Calculated properties

- CoFe (Cmmm): DFT (PBEsol) lattice constant a 2.789 Å, lattice constant b 4.001 Å, lattice constant c 3.956 Å, density 8.634 g/cm³, mean distance to the nearest neighbour 2.420 Å, shortest distance between two atoms 2.420 Å; vs experiment: CoFe (wairauite, Pm-3m): density 8.2 g/cm³